Compound; Symmetry; Case; Method; Remark; Surface energy [J/m²]
Sc₃AsS₂; #164; (10-10) face, film thickness 9.6 Å; r2SCAN meta-GGA; -; 1.29
In₂AsBi; #122; (110) face, film thickness 9.2 Å; DFT (PBEsol); -; 0.41
V₄ZnAlC₂; #187; (11-20) face, film thickness 5.8 Å; PET-OMat-S (machine-learned potential); -; 2.67
ScNiAl₄; #11; (110) face, film thickness 7.6 Å; AM05; doubtful: it includes the strain energy of another functional's geometry; 1.87